Q: What does r2SCAN meta-GGA give for the (310) surface plane of Mg2FeIr5B2 (P4/mbm, No. 127) (outermost layer Mg, subsurface Mg and B)?
A: The work function is 4.79 eV.

Task: estimate the r²SCAN with HSE06 band edges result for interstitial O in CaGeO3 wollastonite (P-1).
Answer: unpaired electrons (charge +2) 0.00, unpaired electrons (charge +1) 1, unpaired electrons (charge 0) 0.00 and unpaired electrons (charge -2) 0.00

Q: What does r²SCAN+rVV10 with HSE06 band edges give for N on Te's site in ZnIn2TeSe3 (P1) (remark: further charges may be stable)?
A: The emission width at 300 K (electron capture at charge 0) is 0.33 eV.

Q: What does r2SCAN meta-GGA give for the vacancy–chlorine complex (VS–ClS) in 2H-MoS2 (P63/mmc, No. 194) (remark: Cl_S–v_S(+1) has its parts in two layers)?
A: The transition level above valence band (+1/0) is 0.12 eV.

Q: What does r2SCAN meta-GGA give for the (112) surface plane of TiAl3-type NbGa3 (outermost layer NbGa3, subsurface NbGa3)?
A: The outer atoms move out from slab middle (Nb) is -0.10 Å.

Task: estimate the r²SCAN with HSE06 band edges result for an antimony-for-germanium substitution (SbGe) in CuAlGeS4 (I-4, No. 82) (Δμ at the growth limit of lowest defect ΔHf).
Answer: formation energy with Fermi level at valence band top (charge +1) -0.06 eV, formation energy with Fermi level at valence band top (charge 0) 1.31 eV and formation energy with Fermi level at valence band top (charge -1) 3.04 eV

Q: What does r2SCAN meta-GGA give for a randomly substituted solid solution of MnGa0.75Al0.25 (P4/mmm, No. 123)?
A: The mean nearest neighbour distances (Mn–Al) is 2.68 Å, the mean nearest neighbour distances (Mn–Ga) is 2.68 Å, the mean nearest neighbour distances (Al–Al) is 2.76 Å, the mean nearest neighbour distances (Al–Ga) is 2.76 Å and the mean nearest neighbour distances (Ga–Ga) is 2.79 Å.

Q: What does r²SCAN+rVV10 with HSE06 band edges give for interstitial Ti in Ba3TiS5 (I4/mcm) (remark: further charges may be stable)?
A: The unpaired electrons (charge +3) is 1, the unpaired electrons (charge +2) is 2 and the unpaired electrons (charge +1) is 3.

Task: estimate the r²SCAN+rVV10 with HSE06 band edges result for Al on Mg's site in Mg2Cd3TeS4 (I-4m2) (in the growth that favours it most).
Answer: formation energy with Fermi level in mid gap -0.06 eV

Q: What does r²SCAN+rVV10 with HSE06 band edges give for Fe on Ga's site in Ba2YGaTe5 (Cmc21)?
A: The transition level above valence band (0/-1) is 0.83 eV and the transition level below conduction band (0/-1) is 0.25 eV.

Q: What does r²SCAN+rVV10 give for the (001) surface of CeYb3S6 (P21/m) (ending in S over Yb)?
A: The work function is 5.65 eV.

Q: What does r2SCAN meta-GGA give for the (01-1) surface plane of AlVO4 (P-1, No. 2) (outermost layer O, subsurface 2 O)?
A: The outer atoms move out from slab middle (O) is -0.01 Å.